Computed values

With DFT (r2SCAN), we obtain for the (100) surface of WCo2Ni [I-4m2] (3.5 Å film) a mean NN distance of 2.452 Å, a film thickness t from the outermost nuclear positions of 2.211 Å and a shortest interatomic distance d_min of 2.396 Å.
Calculations on the (110) facet of cubic SnHgCa2 [No. 225] (film 10.7 angstroms in thickness) with DFT (r2SCAN) yield a mean NN distance of 3.246 Å, a film thickness t from the outermost nuclear positions of 8.135 Å and a shortest interatomic distance d_min of 3.200 Å.
With DFT (PBEsol), we obtain for the (010) facet of monoclinic ordered Sn0.75Ge0.25Se [No. 13] (film 16.6 angstroms in thickness) a mean NN distance of 2.731 Å, a film thickness t from the outermost nuclear positions of 14.47 Å and a shortest interatomic distance d_min of 2.587 Å.
With DFT (r2SCAN), we obtain for the (10-10) facet of hexagonal GaRhLa [No. 189] (film 6.1 angstroms in thickness) a mean NN distance of 2.707 Å, a film thickness t from the outermost nuclear positions of 4.951 Å and a shortest interatomic distance d_min of 2.580 Å.
With DFT (r2SCAN), we obtain for the (100) surface of SrAg2Zn2 [P4/nmm] (4.5 Å film) a mean NN distance of 2.712 Å, a film thickness t from the outermost nuclear positions of 2.726 Å and a shortest interatomic distance d_min of 2.573 Å.
Calculations on the (001) facet of monoclinic In2Te [No. 12] (film 12.4 angstroms in thickness) with DFT (PBEsol) yield a mean NN distance of 3.008 Å, a film thickness t from the outermost nuclear positions of 10.06 Å and a shortest interatomic distance d_min of 2.880 Å.
Calculations on the (010) surface of CoNiGe2 [Pmn21] (5.3 Å film) with DFT (r2SCAN) yield a mean NN distance of 2.342 Å, a film thickness t from the outermost nuclear positions of 4.497 Å and a shortest interatomic distance d_min of 2.333 Å.
Calculations on the (100) facet of tetragonal Mo2TaB2 [No. 127] (film 12.1 angstroms in thickness) with DFT (r2SCAN) yield a mean NN distance of 2.155 Å, a film thickness t from the outermost nuclear positions of 10.79 Å and a shortest interatomic distance d_min of 1.787 Å.
Calculations on the (11-20) facet of ilmenite-type zinc metastannate [No. 148] (film 10.6 angstroms in thickness) with hybrid DFT (HSE06) yield a mean NN distance of 1.998 Å, a film thickness t from the outermost nuclear positions of 9.906 Å and a shortest interatomic distance d_min of 1.944 Å.
With hybrid DFT (HSE06), we obtain for the (110) facet of monoclinic strontium pyroniobate (Sr2Nb2O7) [No. 12] (film 5.6 angstroms in thickness) a mean NN distance of 1.938 Å, a film thickness t from the outermost nuclear positions of 4.606 Å and a shortest interatomic distance d_min of 1.806 Å.
With DFT (r2SCAN), we obtain for the (010) facet of monoclinic PdHfSi [No. 11] (film 3.9 angstroms in thickness) a mean NN distance of 2.512 Å, a film thickness t from the outermost nuclear positions of 3.242 Å and a shortest interatomic distance d_min of 2.398 Å.
With DFT (r2SCAN), we obtain for the (10-10) facet of hexagonal Al3MnSc3Si2 [No. 189] (film 22.8 angstroms in thickness) (remark: not the ground state) a mean NN distance of 2.625 Å, a film thickness t from the outermost nuclear positions of 21.68 Å and a shortest interatomic distance d_min of 2.540 Å.
With DFT (r2SCAN), we obtain for the (101) facet of tetragonal CuCsF3 [No. 127] (film 6.7 angstroms in thickness) a mean NN distance of 2.086 Å, a film thickness t from the outermost nuclear positions of 6.330 Å and a shortest interatomic distance d_min of 1.799 Å.
Calculations on the (100) facet of tetragonal AuRb3I2 [No. 139] (film 7.6 angstroms in thickness) with hybrid DFT (HSE06) yield a mean NN distance of 3.612 Å, a film thickness t from the outermost nuclear positions of 5.196 Å and a shortest interatomic distance d_min of 3.539 Å.
With DFT (r2SCAN), we obtain for the (101) facet of tetragonal Rh2W [No. 141] (film 7.6 angstroms in thickness) a mean NN distance of 2.529 Å, a film thickness t from the outermost nuclear positions of 6.558 Å and a shortest interatomic distance d_min of 2.403 Å.
Calculations on the (100) facet of monoclinic WNbGe2Si2 [No. 12] (film 12.2 angstroms in thickness) with DFT (r2SCAN) yield a mean NN distance of 2.601 Å, a film thickness t from the outermost nuclear positions of 10.87 Å and a shortest interatomic distance d_min of 2.490 Å.